{"formula": "splitting by HF2⁻ dissolved in water of the Si-Si bond between adjacent SiH2 units of the ring SiH2(SiH2)5 (a cluster standing in for amorphous silicon)", "case": "3 extra explicit H2O, [etchant] = 1 M, associative pathway", "xc": "ωB97M-V/SMD//B3LYP-D4", "remark": "this method missed its lab check", "gas-phase electronic contribution to ΔG‡ at 25 °C [kJ mol⁻¹]": -19.8, "continuum solvation contribution to the Gibbs energy of activation at 25 °C [kJ mol⁻¹]": 70.3, "zero-point energy contribution to the Gibbs free energy of activation at 25 °C [kJ mol⁻¹]": -2.4, "thermal enthalpy contribution to the Gibbs free energy of activation at 25 °C [kJ mol⁻¹]": 0.3, "entropic contribution (−TΔS‡) to the Gibbs free energy of activation at 25 °C [kJ mol⁻¹]": 53.4}
{"formula": "HBr-mediated Zn–Te bond scission in the ZnTe model cluster Zn(OH)(H2O)2-TeH in water", "case": "reactants plus 3 explicit H2O, preformed etchant complex conc. 1 M, incoming group attaches to the metal first", "xc": "ωB97M-V/SMD//B3LYP-D4", "remark": "this method missed its lab check; the metal has fewer neighbors than in many solids, so may react far more easily than its film; the metal may hold too few waters; ωB97M-V's barriers on metals are below measured ones", "gas-phase electronic contribution to ΔG‡ at 25 °C [kJ mol⁻¹]": 68.7, "continuum solvation contribution to the Gibbs energy of activation at 25 °C [kJ mol⁻¹]": -18.5, "zero-point energy contribution to the Gibbs free energy of activation at 25 °C [kJ mol⁻¹]": -4.9, "thermal enthalpy contribution to the Gibbs free energy of activation at 25 °C [kJ mol⁻¹]": 0.9, "entropic contribution (−TΔS‡) to the Gibbs free energy of activation at 25 °C [kJ mol⁻¹]": -2.2}
{"formula": "aqueous cleavage of the Si-C bond of Si(OH)2-CH2 in the ring Si(OH)2CH2(SiH2CH2)2 (a cluster model of SiC or SiCO) by HF2⁻", "case": "3 extra explicit H2O, [etchant] = 1 M, associative pathway", "xc": "ωB97M-V/SMD//B3LYP-D4", "remark": "this method missed its lab check", "gas-phase electronic contribution to ΔG‡ at 25 °C [kJ mol⁻¹]": -36.9, "continuum solvation contribution to the Gibbs energy of activation at 25 °C [kJ mol⁻¹]": 124.9, "zero-point energy contribution to the Gibbs free energy of activation at 25 °C [kJ mol⁻¹]": 8.3, "thermal enthalpy contribution to the Gibbs free energy of activation at 25 °C [kJ mol⁻¹]": -2.4, "entropic contribution (−TΔS‡) to the Gibbs free energy of activation at 25 °C [kJ mol⁻¹]": 59.1}
{"formula": "the aqueous cleavage of the Hf-O bond of Hf(OH)3-OHf(OH)3 (a cluster model of HfO2) by water", "case": "1 further explicit water, in pure water, hydrolysis", "xc": "ωB97M-V/SMD//B3LYP-D4", "remark": "this method missed its lab check; the metal has fewer neighbors than in many solids, so may react far more easily than its film; the metal may hold too few waters; ωB97M-V's barriers on metals are below measured ones; forms with a further bridge, which can be much lower, were left out", "gas-phase electronic contribution to ΔG‡ at 25 °C [kJ mol⁻¹]": 65.9, "continuum solvation contribution to the Gibbs energy of activation at 25 °C [kJ mol⁻¹]": -17.6, "zero-point energy contribution to the Gibbs free energy of activation at 25 °C [kJ mol⁻¹]": -1.8, "thermal enthalpy contribution to the Gibbs free energy of activation at 25 °C [kJ mol⁻¹]": -1.1, "entropic contribution (−TΔS‡) to the Gibbs free energy of activation at 25 °C [kJ mol⁻¹]": 0.7}
{"formula": "H3PO4-mediated Si–O bond scission in the SiGe model cluster SiH(GeH3)2-OH in water", "case": "extra explicit H2O: 3, etchant: 1 mol/L, pathway: direct, no adduct", "xc": "ωB97M-V/SMD//B3LYP-D4", "remark": "this method missed its lab check", "gas-phase electronic contribution to ΔG‡ at 25 °C [kJ mol⁻¹]": -73.6, "continuum solvation contribution to the Gibbs energy of activation at 25 °C [kJ mol⁻¹]": 73.8, "zero-point energy contribution to the Gibbs free energy of activation at 25 °C [kJ mol⁻¹]": 1.2, "thermal enthalpy contribution to the Gibbs free energy of activation at 25 °C [kJ mol⁻¹]": -0.1, "entropic contribution (−TΔS‡) to the Gibbs free energy of activation at 25 °C [kJ mol⁻¹]": 55.5}
{"formula": "H2O2/NH3 oxidation of the Ge-H bond in the SiGe cluster model GeH(SiH3)2-H, in water", "case": "3 extra explicit H2O, preassociated etchant at 1 mol/L, concerted oxidation", "xc": "ωB97M-V/SMD//B3LYP-D4", "remark": "this method missed its lab check; B3LYP-D4 and ωB97M-V disagree, so the saddle may be misplaced; probably too high, as this functional overestimates saddles with a long O-O bond; ωB97M-V's barriers for Ge and SiGe are far above those from measured etch rates", "gas-phase electronic contribution to ΔG‡ at 25 °C [kJ mol⁻¹]": 121.8, "continuum solvation contribution to the Gibbs energy of activation at 25 °C [kJ mol⁻¹]": -14.6, "zero-point energy contribution to the Gibbs free energy of activation at 25 °C [kJ mol⁻¹]": -4.0, "thermal enthalpy contribution to the Gibbs free energy of activation at 25 °C [kJ mol⁻¹]": 2.2, "entropic contribution (−TΔS‡) to the Gibbs free energy of activation at 25 °C [kJ mol⁻¹]": 48.6}
{"formula": "aqueous cleavage of the Si-O bond of Si-OH at a corner of the cube Si8O12, whose other corners bear H (a cluster model of SiO2) by H3PO4", "case": "3 extra explicit H2O, [etchant] = 1 M, associative pathway", "xc": "ωB97M-V/SMD//B3LYP-D4", "remark": "this method missed its lab check; a structure keeps a stray imaginary mode; the vibrations don't confirm a saddle", "gas-phase electronic contribution to ΔG‡ at 25 °C [kJ mol⁻¹]": -37.3, "continuum solvation contribution to the Gibbs energy of activation at 25 °C [kJ mol⁻¹]": 46.1, "zero-point energy contribution to the Gibbs free energy of activation at 25 °C [kJ mol⁻¹]": 4.5, "thermal enthalpy contribution to the Gibbs free energy of activation at 25 °C [kJ mol⁻¹]": -5.0, "entropic contribution (−TΔS‡) to the Gibbs free energy of activation at 25 °C [kJ mol⁻¹]": 71.5}
{"formula": "Ge-Ge bond-breaking attack of OH⁻(aq) on the Ge(GeH3)(OH)2-GeH3 cluster model of germanium", "case": "etchant 1 mol dm⁻³, 1 additional explicit solvent water, associative mechanism", "xc": "ωB97M-V/SMD//B3LYP-D4", "remark": "this method missed its lab check; with so few waters the barrier may be far off; ωB97M-V's barriers for Ge and SiGe are far above those from measured etch rates", "gas-phase electronic contribution to ΔG‡ at 25 °C [kJ mol⁻¹]": 21.7, "continuum solvation contribution to the Gibbs energy of activation at 25 °C [kJ mol⁻¹]": 45.5, "zero-point energy contribution to the Gibbs free energy of activation at 25 °C [kJ mol⁻¹]": -14.0, "thermal enthalpy contribution to the Gibbs free energy of activation at 25 °C [kJ mol⁻¹]": -2.3, "entropic contribution (−TΔS‡) to the Gibbs free energy of activation at 25 °C [kJ mol⁻¹]": 6.4}
{"formula": "aqueous Si–Si bond cleavage in SiH2F-SiH3 (a cluster model of silicon) by H2O with the assistance of NH3", "case": "3 extra explicit H2O, [etchant] = 1 M, associative pathway", "xc": "ωB97M-V/SMD//B3LYP-D4", "remark": "this method missed its lab check", "gas-phase electronic contribution to ΔG‡ at 25 °C [kJ mol⁻¹]": -13.1, "continuum solvation contribution to the Gibbs energy of activation at 25 °C [kJ mol⁻¹]": -0.5, "zero-point energy contribution to the Gibbs free energy of activation at 25 °C [kJ mol⁻¹]": 0.8, "thermal enthalpy contribution to the Gibbs free energy of activation at 25 °C [kJ mol⁻¹]": -3.0, "entropic contribution (−TΔS‡) to the Gibbs free energy of activation at 25 °C [kJ mol⁻¹]": 56.4}
{"formula": "oxidative reaction of H2O2 with the Si–H bond of the silicon model cluster SiH(SiH3)2–H in aqueous medium", "case": "multistep oxidation in 1 M etchant with 2 extra explicit solvent waters", "xc": "ωB97M-V/SMD//B3LYP-D4", "remark": "this method missed its lab check", "gas-phase electronic contribution to ΔG‡ at 25 °C [kJ mol⁻¹]": 134.6, "continuum solvation contribution to the Gibbs energy of activation at 25 °C [kJ mol⁻¹]": -30.3, "zero-point energy contribution to the Gibbs free energy of activation at 25 °C [kJ mol⁻¹]": -5.5, "thermal enthalpy contribution to the Gibbs free energy of activation at 25 °C [kJ mol⁻¹]": 3.3, "entropic contribution (−TΔS‡) to the Gibbs free energy of activation at 25 °C [kJ mol⁻¹]": 40.2}
{"formula": "Sn-N bond breaking at the oxidized surface of tin nitride (modeled by the cluster Sn(OH)3-NHSn(OH)3) by an aqueous F⁻ etchant", "case": "microsolvated by 3 extra waters, 1 mol/L etchant, metal binds the entering ligand first", "xc": "ωB97M-V/SMD//B3LYP-D4", "remark": "this method missed its lab check; the metal has fewer neighbors than in many solids, so may react far more easily than its film; the metal may hold too few waters; ωB97M-V's barriers on metals are below measured ones; forms with a further bridge, which can be much lower, were left out", "gas-phase electronic contribution to ΔG‡ at 25 °C [kJ mol⁻¹]": 56.1, "continuum solvation contribution to the Gibbs energy of activation at 25 °C [kJ mol⁻¹]": 10.2, "zero-point energy contribution to the Gibbs free energy of activation at 25 °C [kJ mol⁻¹]": -1.7, "entropic contribution (−TΔS‡) to the Gibbs free energy of activation at 25 °C [kJ mol⁻¹]": 1.9}
{"formula": "the aqueous cleavage of the Si-H bond of Si(SiH3)F2-H (a cluster model of silicon) by OH⁻ with N(CH3)4⁺", "case": "3 further explicit waters, etchant at 1 mol/L, its parts already together, associative path", "xc": "ωB97M-V/SMD//B3LYP-D4", "remark": "this method missed its lab check; another path, with a much lower barrier, may be taken instead", "gas-phase electronic contribution to ΔG‡ at 25 °C [kJ mol⁻¹]": 61.8, "continuum solvation contribution to the Gibbs energy of activation at 25 °C [kJ mol⁻¹]": 21.8, "zero-point energy contribution to the Gibbs free energy of activation at 25 °C [kJ mol⁻¹]": -16.4, "thermal enthalpy contribution to the Gibbs free energy of activation at 25 °C [kJ mol⁻¹]": -0.6, "entropic contribution (−TΔS‡) to the Gibbs free energy of activation at 25 °C [kJ mol⁻¹]": -0.6}